DFT results

1. hydrogen-terminated silicon (100)-(2×1) with singly capped dimer atoms and 5.1 × 10¹⁴ cm⁻² of iodine in place of hydrogen, recoil ejection of I from the surface, kick along the outward normal to the I atom, which has 1 I-Si bond to the surface and is outermost, 1.18 nm² cell at 0 K: DFT-r2SCAN initial length of the I–Si bond to the surface 2.45 Å, initial Bader charge of the I recoil atom -0.50 e